[r²SCAN] WMo3P6As2 in Cm: N(E) within ~0.4 eV of EF = 0.178 states/eV per atom, G_VRH = 129.9 GPa, Hill-averaged Young's modulus = 313.2 GPa, VRH Poisson's ratio = 0.206, longitudinal sound velocity vl (polycrystalline) = 6.930 km s⁻¹, polycrystalline transverse sound velocity = 4.218 km s⁻¹
[GAM] URe3O12 in Im-3m: N(E) within ~0.4 eV of EF = 0.430 states/eV per atom